Simulation summary

formula	space group	experiment	theory	formation energy [eV/atom]
BaAg2Te2	Pnma, No. 62	-	r²SCAN+rVV10	-0.9
FeGaF6	R-3, No. 148	-	r²SCAN+U	-2.8
BaZnPF	P4/nmm, No. 129	-	r2SCAN	-2.1
BeAs2	P21/c	-	r2SCAN	-0.2
Sr3P2S8	R-3c, No. 167	-	r²SCAN+rVV10	-1.4
V3N2	R-3c	-	r2SCAN	-1.2
HgCd2Se2S	Cmc21, No. 36	-	r²SCAN+rVV10	-0.6
AgAlGeSe4	I-4, No. 82	-	r²SCAN+rVV10	-0.5
MnGa2TeSe3	P1, No. 1	-	r²SCAN+rVV10	-0.7
MgAs2O6	P-31m	-	r2SCAN	-1.8
MgTaMoO6	P42nm	-	r²SCAN+U	-2.7
AgMnSnS4	Imma, No. 74	-	r2SCAN	-0.6
CdS	P63mc, No. 186	CdS (α (hexagonal), P63mc): formation enthalpy = -162 kJ/mol, or -0.84 eV/atom (298 K)	r²SCAN+rVV10	-0.8
Sr3CaS4	Cmmm	-	r²SCAN+rVV10	-2.5
Ag3PO4	C2/c, No. 15	Ag3PO4 (P-43n): formation enthalpy = -988.31 kJ/mol	r2SCAN	-1.2
SrAg2SnS4	I222	-	r2SCAN	-0.9